Simulation summary

At the DFT (r2SCAN) level, Al1 P1 Ti3 (space group Cmcm) shows a θ<sub>D</sub>^el of 505.6 K.
According to hybrid DFT (HSE06), Nb substituting for Si in In2Si2O7 (space group C2/m) (25% Nb) (remark: doubtful: the result may have an error that comes from the set-up or the analysis) has a computed largest E<sub>g</sub> near the Fermi energy of 3.341 eV and a computed E<sub>LUMO</sub> − E<sub>HOMO</sub> of 0.780 eV.
At the hybrid DFT (HSE06) level, Mg<sub>Co</sub> (site 1 of 2) in Ca3 Co2 O6 (space group R-3c) (1 in 8) shows a computed E<sub>LUMO</sub> − E<sub>HOMO</sub> of 1.752 eV, a net magnetic moment of the simulation cell (spin only) of 13 μB and a max. atomic spin moment m<sub>s</sub> of 3.024 μB.
At the optB88-vdW level, neutral Ge<sub>Si</sub> (site 1 of 4) in Ge1 Si7 (space group P-4m2) (64-atom cell, Ge-rich) (remark: doubtful: it includes the strain energy of another functional's geometry) shows a formation energy of 0.15 eV.
At the vdW-DF3-opt1 level, a neutral Ge-on-Nb antisite (next to 9 Ge and 1 Si) in Ti2Nb2Ge7Si (space group C2) (24-atom cell) shows a D(E) averaged from about 0.4 eV below to about 0.4 eV above E<sub>F</sub> of 0.393 states/eV per atom.
At the DFT (PBEsol) level, Cu2 Ga2 Sc1 Y1 (space group P-3m1) shows an elastic tensor component C<sub>33</sub> of 144.2 GPa, an elastic tensor component C<sub>44</sub> of 52.80 GPa, a ν<sub>VRH</sub> of 0.240, an isotropic aggregate V<sub>P</sub> of 5.297 km/s, a polycrystalline shear wave velocity of 3.096 km/s and a θ<sub>D</sub>^el of 395.0 K.
According to mBEEF, Hf<sub>Mg</sub> (11-fold site) in β′-Mg<sub>9</sub>Si<sub>5</sub> (1 in 18) has a D(E) averaged from about 0.4 eV below to about 0.4 eV above E<sub>F</sub> of 0.235 states/eV per atom.
At the PBEsol+SOC level, a (11-20)-oriented surface of N1 Ti1 V1 (space group P3m1) (5.8 Å film) shows a net magnetization of 0.18 μB/atom.
At the hybrid DFT (HSE06) level, the (0001) surface of Au7In6Sb2 (space group P-3m1) (18.7 Å film) shows a computed electronic band gap of 0.00 eV.
At the hybrid DFT (HSE06) level, a (0 0 1)-oriented surface of Al1 Co1 Ti1 (space group Cmcm) (6.0 Å film) shows a workfunction of 4.22 eV.
According to hybrid DFT (HSE06), Mg1 Rh1 Sb1 (space group F-43m) has a computed electronic band gap of 0.00 eV.
According to DFT (PBEsol), ZrIn7S8 (space group P1) (middle pair) (remark: doubtful: the reference from which the result counts may be unsound) has a pair association energy (negative favors association) of -0.346 eV.
At the DFT (r2SCAN) level, Cr1 H6 K3 (space group Fm-3m) shows a conduction-band effective mass of 0.73 mₑ.
According to DFT (PBEsol), C1 Ge1 Si2 (space group Fmm2) has an atomic volume of 16.4 Å³/atom.
According to DFT (r2SCAN), neutral Vac<sub>S</sub> (site 1 of 3) in a sheet of S3 Se5 Sn2 V2 (36-atom cell) has a net magnetic moment of the simulation cell (spin only) of 8 μB and a max. atomic spin moment m<sub>s</sub> of 1.585 μB.
At the hybrid DFT (HSE06) level, Ta6Nb (space group R-3) shows a computed electronic band gap of 0.00 eV.
According to DFT (LDA), Br1 Cu1 I2 (space group P2<sub>1</sub>/m) has a θ<sub>D</sub>^el of 160.4 K.
At the PET-OMat-S (machine-learned potential) level, Sb<sub>Mg</sub> in β-NaFeO2-type magnesium silicon nitride (1 in 8) shows a substitution energy of 5.82 eV.
At the HISS level, a (0 1 0)-oriented surface of As2 Ga1 In3 N2 (space group Cm) (7.7 Å film) (remark: doubtful: it includes the strain energy of another functional's geometry) shows an E<sub>surf</sub> of 0.65 J/m2.
According to hybrid DFT (HSE06), a neutral Ti interstitial in Ba3Ti2InO9 (space group P-3m1) (30-atom cell) has a net magnetic moment of the simulation cell (spin only) of 0.000 μB and a max. atomic spin moment m<sub>s</sub> of 0.000 μB.
According to SG4, Pt substituting for Ru in RuO2 (space group Pa-3) (1 in 8) has a substitution energy of 1.48 eV.
According to BLYP, Fe substituting for Zn in wurtzite ZnTe (space group P63mc) (5.56% Fe) has a net magnetic moment of the simulation cell (spin only) of 4 μB and a max. atomic spin moment m<sub>s</sub> of 3.383 μB.
At the BLYP level, a (1 0 1)-oriented surface of In3 La5 (space group I4/mcm) (13.8 Å film) shows a D(E) averaged from about 0.2 eV below to about 0.2 eV above E<sub>F</sub> of 1.262 states/eV per atom.
According to DFT (r2SCAN), neutral V<sub>I</sub> in I6 Mn1 Rb2 (space group Fm-3m) (36-atom cell, from the pure elements) has a formation energy of 0.17 eV.